Calculated properties

- amorphous In-Ga-Zn-O (In:Ga:Zn = 3:1:1), In atom (with a share of the trapped electrons; neighbours O at 2.08, 2.11 and 2.14 Å; nearest metal In at 2.76 Å; 1.56 Å from the defect) at an O vacancy holding one H (charge -1; as H on metal; the missing O was bonded to 2 In and 1 Zn; nearest metals In at 1.6 Å, In at 2.1 Å, In at 2.2 Å, Zn at 2.6 Å and Zn at 3.1 Å): HSE06 on r²SCAN geometries (remark: such values missed their lab check, which had only other elements; a learned potential made the glass; it may ionize in a larger cell; metals trap two of the electrons, and in HSE06 such forms are almost never as stable as charge +1) ¹¹⁵In C_Q 296 MHz, quadrupolar asymmetry parameter η_Q 0.76
- glassy InGaZnO4, In atom (bonded to 5 O; 2.63 Å from the defect) at an O vacancy holding two H (charge +2; as one H on metal and a hydroxyl; the missing O was bonded to 3 In and 1 Zn; nearest metals In at 1.8 Å, Zn at 2.0 Å, In at 2.4 Å, In at 2.6 Å and Ga at 3.5 Å): LAK on r²SCAN geometries (remark: such values missed their lab check, which had only other elements; a learned potential made the glass; includes a lasting rearrangement of the glass) ¹¹⁵In C_Q 246 MHz